crystal & symmetry & system & functional & result \\
\hline
SeO2 & Ama2 & - & r²SCAN & total magnetic moment per atom 0.00 μ_B/atom \\
Cr2SiO4 & Fddd & element: Si & PBEsol, harmonic & lowest Γ-point optical phonon frequency (PBEsol, negative if imaginary) 70 cm^-1; highest Γ-point phonon frequency without LO-TO splitting (PBEsol) 936 cm^-1; lowest cell-doubling zone-boundary phonon frequency from PBEsol (imaginary frequencies given as negative) 99 cm^-1; PBEsol minimum phonon frequency ω$_{min}$ (negative if imaginary, otherwise set to 0) 0 cm^-1; highest phonon frequency calculated with PBEsol 1007 cm^-1; PBEsol mean phonon frequency ⟨ω⟩ 437 cm^-1 \\
monoclinic Na$_{3}$WCl$_{6}$ & P2$_{1}$/c, No. 14 & - & r2SCAN+rVV10 & atomic volume 22.4 A^3/atom \\
antiperovskite Co$_{3}$InN & - & - & r2SCAN+rVV10 & atomic volume 11.1 A^3/atom \\
monoclinic RbLiBe$_{2}$Cl$_{6}$ & C2/c, No. 15 & - & PBE & atomic volume 28.0 A^3/atom \\
Na5Ni3O8 & C2/m & - & r²SCAN & O p-orbital contribution to the top of the valence band 64 % \\
monoclinic BiVI$_{5}$Br & Cc, No. 9 & - & r2SCAN+rVV10 & total magnetic moment per atom 0.25 μ_B/atom \\
tetragonal Sr$_{3}$Fe$_{2}$O$_{5}$F$_{2}$ & I4/mmm, No. 139 & - & r2SCAN+U & maximum local moment m$_{max}$ 3.78 μB; net magnetization 0.00 T; energy of the lowest non-ferromagnetic order relative to the ferromagnetic state -316 meV per magnetic atom \\
orthorhombic MnFeF$_{5}$ & C222$_{1}$, No. 20 & transition: Néel & r2SCAN+U fit to orders, mean field & mean-field Néel temperature T_N from energy mapping 336 K \\
CsYGeS4 & P212121 & - & r2SCAN+rVV10 & total magnetic moment per atom 0.00 μ_B/atom \\
cubic Ti$_{6}$PtAuN$_{2}$ & Fm$\bar{3}$m, No. 225 & - & r²SCAN & calculated density 8.55 g/cm^3; energy relative to the most stable decomposition products 2 meV atom⁻¹; cohesive energy of the solid 5.92 eV per atom; N(E$_{F}$) 0.78 per eV per atom \\
monoclinic NaLuW$_{2}$O$_{8}$ & C2/c, No. 15 & - & HSE06 & theoretical band gap 6.20 eV \\
orthorhombic LiCeMn$_{4}$ & F222, No. 22 & - & r²SCAN & calculated density 5.24 g/cm^3; cohesive energy of the solid 2.95 eV per atom; N(E$_{F}$) 0.497 per eV per atom \\
monoclinic PdTeBr$_{8}$ & C2/m, No. 12 & - & HSE06 & theoretical band gap 1.44 eV \\
In2Si2O7 & C2/m & - & r²SCAN & theoretical band gap 3.63 eV \\
spinel CdIn$_{2}$Se$_{4}$ & - & - & r2SCAN+rVV10 & formation energy -0.71 eV per atom \\